Simulation summary

At the DFT-PBEsol level, Zr2NC (11-20) in R-3m, no. 166 (8.2-Å-thick slab) shows a surface energy of 3.2 J/m2.
At the optB86b-vdW level, the (001) face of FeS (iron monosulfide) in Pnma, no. 62 (11.1-Å-thick slab) (remark: doubtful: it includes the strain energy of another functional's geometry) shows a surface energy of 0.9 J/m2.
At the DFT-r2SCAN level, the (100) surface of GeSi2C2Sn in Imm2 (7.8 Å film) shows a surface energy of 1.7 J/m2.
At the DFT-PBE level, antifluorite dimagnesium stannide (111) in Fm-3m, no. 225 (15.6-Å-thick slab) (remark: doubtful: it includes the strain energy of another functional's geometry) shows a surface energy of 0.4 J/m2.
According to DFT-r2SCAN, ordered Hf0.5Ti0.5O2 (100) in C2/m, no. 12 (12.1-Å-thick slab) (remark: doubtful: it includes the strain energy of another functional's geometry) has a surface energy of 1.0 J/m2.
At the SevenNet-0 (machine-learned potential) level, the (100) surface of LaPd2As2 in I4/mmm (8.5 Å film) shows a surface energy of 0.6 J/m2.
At the DFT-PBE level, HfTa3 (010) in Cmmm, no. 65 (7.1-Å-thick slab) (remark: doubtful: it includes the strain energy of another functional's geometry) shows a surface energy of 2.1 J/m2.
According to PET-OMAD-S (machine-learned potential), rock-salt scandium(III) nitride (110) (9.6-Å-thick slab) has a surface energy of 2.8 J/m2.